{"formula": "Ag2As2S3TeSe2", "sg": "Cm", "xc": "PBE+rVV10L", "calculated band gap E_g [eV]": 0.00}
{"formula": "ordered Sn₀.₅Ge₀.₅Sb₂Te₄", "sg": "Cm", "case": "atomically thin sheet, 1 layer", "xc": "HSE06@PBE", "calculated band gap E_g [eV]": 0.53}
{"formula": "Ga2Al2PN3", "sg": "Fmm2", "xc": "HSE06@PBE", "calculated band gap E_g [eV]": 1.98}
{"formula": "W₅Mo₂", "sg": "C2/m", "case": "(1 1 0) facet, 8.6 Å film", "xc": "vdW-DF-C09", "calculated band gap E_g [eV]": 0.00}